ZrCu2Ga (space group P63/mmc, no. 194) by DFT-r2SCAN → calculated energy gap 0.00 eV